With r2SCAN+U, at the ground state's structure, we obtain for Sr3SbBO3 (space group P63/mmc) an estimated E_CBM − E_5d for Eu²⁺ of 0.55 eV.